GGA-PBE run on ζ-Nb4C3(11-20) slab, film thickness 6.2 Å (remark: doubtful: it includes the strain energy of another functional's geometry) finished: surface energy per unit area = 3.11 J m-2
TPSS run on Ti2CrN3 (#12) finished: electronic density of states near the Fermi level (within about 0.4 eV) = 0.377 states/eV per atom, near-E_F spin polarization = -17.62 %, highest spin magnetic moment among all atomic sites = 2.197 μB
GGA-PBEsol run on PtPdSi2 (Pmc21) finished: lattice parameter a = 3.534 angstrom, lattice parameter b = 6.003 angstrom, cell parameter along the c axis = 5.549 angstrom, mass density = 10.09 g/cc, nearest-neighbor distance averaged over all atoms = 2.425 angstrom, smallest interatomic separation = 2.410 angstrom
GGA-PBEsol run on LiPd, slab cut parallel to the (11-20) plane, approx. thickness 10 Å, Zn instead of the outermost Li finished: work function φ = 4.45 eV
PET-OMat-S (machine-learned potential) run on HfMoC(11-20) slab (#156), film thickness 7.8 Å finished: surface energy per unit area = 2.57 J m-2
MS2 run on ScZrRu3Ni3 (#115) (remark: doubtful: it includes the strain energy of another functional's geometry) finished: E_form = -0.23 eV atom⁻¹
WC run on B20 NiSi(001) slab, film thickness 8.9 Å finished: electronic density of states near the Fermi level (within about 0.2 eV) = 0.315 states/eV per atom
GGA-PBEsol run on HfWZr4Ti2N8 (#139) finished: electronic density of states near the Fermi level (within about 0.4 eV) = 0.403 states/eV per atom
GGA-PBEsol run on AuAsTe2 (P3m1), (11-20) surface, 4.7 Å film finished: ionization energy = 4.89 eV
TPSS run on AgAl3 (#123), neutral carbon at an interstitial site, -1% biaxial (001) strain, 32-atom supercell, Ag-rich conditions (remark: doubtful: it includes the strain energy of another functional's geometry) finished: ΔE_f = 1.22 eV
revPBE run on HfO2 (#29) (remark: doubtful: it includes the strain energy of another functional's geometry) finished: E_form = -3.26 eV atom⁻¹; vs experiment: HfO2 (phase not stated): formation enthalpy = -1113.5 kJ/mol (298 K)
r²SCAN run on RbSbF6(11-20) slab (#148), film thickness 15.5 Å finished: ionization energy = 10.18 eV
BLYP+D3 run on Zn5STe4 (R3m), Sb substituting for Zn (site 2 of 5), 1 in 20 finished: total spin magnetic moment of the cell = 0.985 μB, highest spin magnetic moment among all atomic sites = 0.518 μB
GGA-PBE run on AlB2N3 (Cm), neutral N vacancy (next to 1 B), 30-atom cell finished: total spin magnetic moment of the cell = 1 μB, highest spin magnetic moment among all atomic sites = 0.093 μB
GGA-PBEsol run on LaSi2TaO8 (I-4m2), (100) surface, 10.3 Å film finished: electron affinity χ = 3.97 eV
CHGNet 0.3.0 (machine-learned potential) run on hcp Cd(10-10) slab, film thickness 7.6 Å finished: surface energy per unit area = 0.19 J m-2; vs experiment: Cd (phase not stated): mean surface energy = 0.67 J/m² (573 K)